[rev-vdW-DF2] α-cristobalite SiO2(101) slab bearing 4.9 single silanols (≡Si-OH) per square nanometer of surface, band of the O-H stretch of OH bonded to Si and Sn (one mode per cell) at the reacting site before the step Sn-O-H* + HfCl4 → Sn-O-HfCl3* + HCl (earlier: SnCl4 binds at O-H and loses Cl as HCl, then H2O replaces the grafted group's Cl with OH, releasing HCl (three times)), in-plane cell area of 1.6 nm² (remark: such values missed their lab check in r2SCAN+rVV10): harmonic vibrational wavenumber ν̃ = 3591 cm-1
[rev-vdW-DF2] hydroxylated m-HfO2(-111) surface (OH coverage: 2.3 nm⁻² terminal, 2.3 nm⁻² bridging), band of the bend of OH bonded to Hf and Mo (mixed with the Hf-O stretch of OH bonded to Hf and Mo; the lower in wavenumber of 2 such; one mode per cell) at the reacting site after the step O-MoF5* + H2O → O-MoF4(OH)* + HF (earlier: MoF6 binds at O-H and loses F as HF), in-plane cell area of 1.3 nm² (remark: such values missed their lab check in r2SCAN+rVV10; other bonds also changed, which the equation doesn't show; the product may have lower forms; less sure, as it couples to atoms that were held): harmonic vibrational wavenumber ν̃ = 409 cm-1